- Ca3Sc (space group P312): r2SCAN maximum local moment m_max 0.63 μB, saturation magnetization 0.00 T, absolute value of the spin polarization at E_F 0.00 %, FM stabilisation energy against the most favourable competing order -44 meV per magnetic atom
- Cu2 O13 W4 (space group C2/m, monoclinic): HSE06 calculated VBM–CBM gap 1.6 eV
- Na4 Nb1 O5 (space group P-1, triclinic): HSE06 calculated direct band gap 2.47 eV
- O9 Re1 Sr3 Ti2 (space group P-3m1, trigonal): r2SCAN+U spin-spiral stabilization energy relative to the most stable collinear configuration 10.4 meV per magnetic atom, twist rate of the spin spiral 432 ° per nm, spin-spiral wavelength λ 8 angstrom, spin-spiral turn angle between the closest neighbors that turn, measured from collinear alignment 60 deg